DFT results

We ran DFT (r2SCAN) on B1 Br1 C3 Cs1 F9 [No. 198] and found that its mean phonon frequency ⟨ω⟩ for Cs atoms is 51 cm^-1, its mean phonon frequency ⟨ω⟩ for B atoms is 843 cm^-1, its mean phonon frequency ⟨ω⟩ for C atoms is 922 cm^-1, its mean phonon frequency ⟨ω⟩ for Br atoms is 116 cm^-1 and its mean phonon frequency ⟨ω⟩ for F atoms is 361 cm^-1.
When As2 O9 V3 [No. 100] is calculated with r2SCAN+U+rVV10, the mean phonon frequency ⟨ω⟩ for V atoms is 346 cm^-1, the mean phonon frequency ⟨ω⟩ for As atoms is 231 cm^-1 and the mean phonon frequency ⟨ω⟩ for O atoms is 457 cm^-1.
We ran DFT (r2SCAN) on Pd1 Sn1 Tm1 [No. 189] and found that its mean phonon frequency ⟨ω⟩ for Tm atoms is 92 cm^-1, its mean phonon frequency ⟨ω⟩ for Pd atoms is 118 cm^-1 and its mean phonon frequency ⟨ω⟩ for Sn atoms is 128 cm^-1.
We ran r2SCAN+U on Rb2NaVF6 [R-3m] and found that its mean phonon frequency ⟨ω⟩ for Rb atoms is 87 cm^-1, its mean phonon frequency ⟨ω⟩ for Na atoms is 215 cm^-1, its mean phonon frequency ⟨ω⟩ for V atoms is 329 cm^-1 and its mean phonon frequency ⟨ω⟩ for F atoms is 255 cm^-1.
When Cu1 La3 Se7 Si1 [No. 173] is calculated with r2SCAN+rVV10, the mean phonon frequency ⟨ω⟩ for La atoms is 107 cm^-1, the mean phonon frequency ⟨ω⟩ for Cu atoms is 134 cm^-1, the mean phonon frequency ⟨ω⟩ for Si atoms is 366 cm^-1 and the mean phonon frequency ⟨ω⟩ for Se atoms is 144 cm^-1.
When Br9 Mo2 Rb3 [No. 194] is calculated with r2SCAN+U+rVV10, the mean phonon frequency ⟨ω⟩ for Rb atoms is 54 cm^-1, the mean phonon frequency ⟨ω⟩ for Mo atoms is 177 cm^-1 and the mean phonon frequency ⟨ω⟩ for Br atoms is 104 cm^-1.
We ran DFT (r2SCAN) on O12 P3 Sb2 [No. 148] and found that its average phonon wavenumber is 489 cm^-1, its Debye temp. (from avg. phonon frequency) is 937 K, its largest phonon band gap is 304 cm^-1, its phonon zero-point energy E$_{ZP}$ is 90.9 meV atom⁻¹ and its specific heat capacity at constant volume c$_V$ (T = 298 K) is 0.523 kJ/(kg K).
We ran DFT (r2SCAN) on Rb1 S8 V5 [No. 8] and found that its average phonon wavenumber is 231 cm^-1, its Debye temp. (from avg. phonon frequency) is 442 K, its largest phonon band gap is 0 cm^-1, its phonon zero-point energy E$_{ZP}$ is 42.9 meV atom⁻¹ and its specific heat capacity at constant volume c$_V$ (T = 298 K) is 0.522 kJ/(kg K).
When La2MgRhO6 [P21/c] is calculated with DFT (r2SCAN), the average phonon wavenumber is 320 cm^-1, the Debye temp. (from avg. phonon frequency) is 614 K, the largest phonon band gap is 34 cm^-1, the phonon zero-point energy E$_{ZP}$ is 59.5 meV atom⁻¹ and the specific heat capacity at constant volume c$_V$ (T = 298 K) is 0.399 kJ/(kg K).
We ran DFT (r2SCAN) on Bi1 Ti2 [No. 139] and found that its mean phonon frequency ⟨ω⟩ for Ti atoms is 186 cm^-1 and its mean phonon frequency ⟨ω⟩ for Bi atoms is 89 cm^-1.
When B2 Ni1 O6 Sn1 [No. 148] is calculated with r2SCAN+U, the mean phonon frequency ⟨ω⟩ for Ni atoms is 217 cm^-1, the mean phonon frequency ⟨ω⟩ for Sn atoms is 209 cm^-1, the mean phonon frequency ⟨ω⟩ for B atoms is 905 cm^-1 and the mean phonon frequency ⟨ω⟩ for O atoms is 539 cm^-1.
When Ti2AlC [R-3m] is calculated with DFT (r2SCAN), the mean phonon frequency ⟨ω⟩ for Ti atoms is 281 cm^-1, the mean phonon frequency ⟨ω⟩ for Al atoms is 215 cm^-1 and the mean phonon frequency ⟨ω⟩ for C atoms is 607 cm^-1.
When Ag2 Ge1 Hg1 Se2 Te2 [No. 5] is calculated with r2SCAN+rVV10, the mean phonon frequency ⟨ω⟩ for Ag atoms is 77 cm^-1, the mean phonon frequency ⟨ω⟩ for Hg atoms is 54 cm^-1, the mean phonon frequency ⟨ω⟩ for Ge atoms is 182 cm^-1, the mean phonon frequency ⟨ω⟩ for Te atoms is 108 cm^-1 and the mean phonon frequency ⟨ω⟩ for Se atoms is 143 cm^-1.
We ran DFT (r2SCAN) on Mg1 P2 [No. 33] and found that its mean phonon frequency ⟨ω⟩ for Mg atoms is 241 cm^-1 and its mean phonon frequency ⟨ω⟩ for P atoms is 288 cm^-1.
When Au1 In1 Se3 Sn1 [No. 63] is calculated with r2SCAN+rVV10, the mean phonon frequency ⟨ω⟩ for Au atoms is 74 cm^-1, the mean phonon frequency ⟨ω⟩ for In atoms is 108 cm^-1, the mean phonon frequency ⟨ω⟩ for Sn atoms is 85 cm^-1 and the mean phonon frequency ⟨ω⟩ for Se atoms is 140 cm^-1.
When Ag1 As1 K2 [No. 63] is calculated with r2SCAN+rVV10, the mean phonon frequency ⟨ω⟩ for K atoms is 107 cm^-1, the mean phonon frequency ⟨ω⟩ for Ag atoms is 93 cm^-1 and the mean phonon frequency ⟨ω⟩ for As atoms is 130 cm^-1.
When N2 Ti1 Zr1 [No. 166] is calculated with DFT (r2SCAN), the mean phonon frequency ⟨ω⟩ for Zr atoms is 202 cm^-1, the mean phonon frequency ⟨ω⟩ for Ti atoms is 223 cm^-1 and the mean phonon frequency ⟨ω⟩ for N atoms is 497 cm^-1.
We ran DFT (r2SCAN) on C2 Hf2 Zr1 [No. 166] and found that its mean phonon frequency ⟨ω⟩ for Hf atoms is 138 cm^-1, its mean phonon frequency ⟨ω⟩ for Zr atoms is 219 cm^-1 and its mean phonon frequency ⟨ω⟩ for C atoms is 550 cm^-1.
When MoSeS [P-3m1] is calculated with r2SCAN+rVV10, the mean phonon frequency ⟨ω⟩ for Mo atoms is 239 cm^-1, the mean phonon frequency ⟨ω⟩ for Se atoms is 193 cm^-1 and the mean phonon frequency ⟨ω⟩ for S atoms is 313 cm^-1.
When Sc1 Se3 Si1 [No. 148] is calculated with r2SCAN+rVV10, the mean phonon frequency ⟨ω⟩ for Sc atoms is 201 cm^-1, the mean phonon frequency ⟨ω⟩ for Si atoms is 372 cm^-1 and the mean phonon frequency ⟨ω⟩ for Se atoms is 144 cm^-1.
When B2 Ca1 Rh3 [No. 191] is calculated with DFT (r2SCAN), the mean phonon frequency ⟨ω⟩ for Ca atoms is 173 cm^-1, the mean phonon frequency ⟨ω⟩ for Rh atoms is 176 cm^-1 and the mean phonon frequency ⟨ω⟩ for B atoms is 476 cm^-1.
We ran r2SCAN+rVV10 on Ba4P2S [Fd-3m] and found that its mean phonon frequency ⟨ω⟩ for Ba atoms is 82 cm^-1, its mean phonon frequency ⟨ω⟩ for P atoms is 188 cm^-1 and its mean phonon frequency ⟨ω⟩ for S atoms is 157 cm^-1.
We ran DFT (r2SCAN) on Al1 In1 O6 Te1 [No. 163] and found that its mean phonon frequency ⟨ω⟩ for In atoms is 163 cm^-1, its mean phonon frequency ⟨ω⟩ for Al atoms is 427 cm^-1, its mean phonon frequency ⟨ω⟩ for Te atoms is 269 cm^-1 and its mean phonon frequency ⟨ω⟩ for O atoms is 500 cm^-1.
We ran DFT (r2SCAN) on Nd1 O2 Rb1 [No. 166] and found that its mean phonon frequency ⟨ω⟩ for Rb atoms is 90 cm^-1, its mean phonon frequency ⟨ω⟩ for Nd atoms is 138 cm^-1 and its mean phonon frequency ⟨ω⟩ for O atoms is 326 cm^-1.